First-principles data

60 nm of Si with 1×10²¹ cm⁻³ P on 1×10¹⁸ cm⁻³ In, after 0.001 s at 1250 °C with 0.6 times the interstitials was studied in our DFT code (PBEsol), where its sheet resistance equals 79.4 Ω/sq and its active dopant at the surface equals 42.6 10¹⁹ cm⁻³.
Within VASP (LDA), a layer of silicon 32 nm thick, doped with 3.2×10²⁰ cm⁻³ phosphorus on a substrate with 5×10¹⁸ cm⁻³ gallium and annealed at 1200 °C for 0.0016 s is found to have a sheet resistance of 166 Ω/sq and an active dopant at the surface of 29.2 10¹⁹ cm⁻³.
34 nm of Si with 4×10²⁰ cm⁻³ P on 5×10¹⁸ cm⁻³ B, after 0.001 s at 1150 °C with 2.3 times the interstitials was studied in our DFT code (PBEsol), where its sheet resistance equals 156 Ω/sq and its active dopant at the surface equals 29.7 10¹⁹ cm⁻³.
Si:As (40 nm, 5×10²⁰ cm⁻³) on Si:B (1×10¹⁸ cm⁻³) annealed for 0.0013 s at 1250 °C with 5× interstitials was studied in VASP (LDA), where its sheet resistance equals 135 Ω/sq and its active dopant at the surface equals 27.9 10¹⁹ cm⁻³.